First-principles data

When oxygen vacancy near the interface of silicon (110) with SiO2 (site in the amorphous SiO2 film, 3.4 Å off interface 2, CN = 2 (Si)) is calculated with hybrid DFT (HSE06) (remark: one site in one model), the integrated spin density in charge state +1 is 1 μB, the smallest Si-Si interatomic distance across the vacant site (charge state +1) is 4.05 angstrom and the largest Hirshfeld atomic magnetic moment, on Si, in charge state +1 is 0.65 μB.
We ran hybrid DFT (HSE06) on an O dangling bond (backed by one Si) with Cl in place of the O near the interface of SiO2 on the polar faces of 4H-SiC (3.3 Å into a-SiO2 from interface 1 (a-SiO2 on Si-face (0001) 4H-SiC)) (remark: one site in one model) and found that its integrated spin density in charge state 0 is 0.00 μB, its closest-neighbor bond length of the Cl atom, to Si, charge state 0 is 1.992 angstrom and its intrinsic atomic orbital charge, Cl atom, q = 0 is -0.27 e.
We ran hybrid DFT (HSE06) on oxygen vacancy near the a-SiO2/a-InGaZnO4 interface (model 2) (site in the amorphous SiO2 film, 1.7 Å off interface 1, CN = 2 (Si)) (remark: one site in one model) and found that its integrated spin density in charge state 0 is 0.00 μB and its smallest Si-Si interatomic distance across the vacant site (charge state 0) is 2.52 angstrom.